DFT results

BiGeSbO6 (No. 149) by r2SCAN -> optical permittivity ε_opt 4.63, lowest optic-mode frequency ω_opt,min 101 cm⁻¹, maximum phonon frequency ω_max at Γ (with NAC) 709 cm⁻¹